Computed values

Crystal	Symmetry	Theory	Result
Mo2WSe4S2	P3m1	r²SCAN+rVV10 shifted to the HSE06 gap	direct optical absorption coefficient α at λ = 589 nm 11 per μm
CrP4O12	P2_1	r²SCAN+U shifted to the HSE06 gap	direct optical absorption coefficient α at λ = 589 nm 13 per μm
W2AgBaO8	P-1	r²SCAN shifted to the HSE06 gap	direct optical absorption coefficient α at λ = 589 nm 39 per μm
NiMn3Sn2P6O24	P1	r²SCAN+U shifted to the HSE06 gap	direct optical absorption coefficient α at λ = 589 nm 8.6 per μm
Rb2As2P	Fmmm	r²SCAN+rVV10 shifted to the HSE06 gap	direct optical absorption coefficient α at λ = 589 nm 46 per μm
Ti10BaO20	P-1	r²SCAN+U shifted to the HSE06 gap	direct optical absorption coefficient α at λ = 589 nm 6.0 per μm
ordered SeI0.5Br0.5	C2/c	r²SCAN+rVV10 shifted to the HSE06 gap	direct optical absorption coefficient α at λ = 589 nm 56 per μm
AgSe2Br6	P-1	r²SCAN+rVV10 shifted to the HSE06 gap	direct optical absorption coefficient α at λ = 589 nm 11 per μm
FeLi4O4	P-1	r²SCAN+U shifted to the HSE06 gap	direct optical absorption coefficient α at λ = 589 nm 14 per μm
Gd4Po3S4	C2/m	r²SCAN+rVV10 shifted to the HSE06 gap	direct optical absorption coefficient α at λ = 589 nm 21 per μm
RbPo	Pbam	r²SCAN+rVV10 shifted to the HSE06 gap	direct optical absorption coefficient α at λ = 589 nm 44 per μm
BaPtF	R-3m	r²SCAN shifted to the HSE06 gap+SOC	direct optical absorption coefficient α at λ = 589 nm 21 per μm
Ba2N2S	C2/c	r²SCAN+rVV10 shifted to the HSE06 gap	direct optical absorption coefficient α at λ = 589 nm 39 per μm
InRbH2	Pnma	r²SCAN shifted to the HSE06 gap	direct optical absorption coefficient α at λ = 589 nm 23 per μm
TaInTl2Cl8	P2/m	r²SCAN+rVV10 shifted to the HSE06 gap	direct optical absorption coefficient α at λ = 589 nm 9.4 per μm
Ru2K3O6	R3	r²SCAN shifted to the HSE06 gap	direct optical absorption coefficient α at λ = 589 nm 37 per μm
FeNpTiO6	P42nm	r²SCAN+U shifted to the HSE06 gap	direct optical absorption coefficient α at λ = 589 nm 17 per μm
Rb2P3	Fddd	r²SCAN+rVV10 shifted to the HSE06 gap	direct optical absorption coefficient α at λ = 589 nm 21 per μm
ZnKSb	P-6m2	r²SCAN+rVV10 shifted to the HSE06 gap	direct optical absorption coefficient α at λ = 589 nm 10 per μm
Tl2HgCs2Te2	C2/m	r²SCAN+rVV10 shifted to the HSE06 gap	direct optical absorption coefficient α at λ = 589 nm 18 per μm; ideal PCE at 0.5 μm absorber thickness (direct transitions only) 17.9 %
Mo2SeS3	P3m1	r²SCAN+rVV10 shifted to the HSE06 gap	direct optical absorption coefficient α at λ = 589 nm 8.1 per μm
CsNpTe2	R-3m	r²SCAN+rVV10 shifted to the HSE06 gap	direct optical absorption coefficient α at λ = 589 nm 12 per μm
C18H12N2O2	P-1	r²SCAN+rVV10 shifted to the HSE06 gap	direct optical absorption coefficient α at λ = 589 nm 13 per μm
Ta2AgO6	C2/m	r²SCAN shifted to the HSE06 gap	direct optical absorption coefficient α at λ = 589 nm 28 per μm